Simulation summary

Mn single adatom on graphene, 3% biaxial stretch by rev-vdW-DF2 (remark: the same calculation in r2SCAN+rVV10 missed its lab check on metal adatoms; a closer site of lower spin may have been missed) => adatom adsorption energy, E_ads = E(slab+atom) − E(slab) − E(atom) -0.394 eV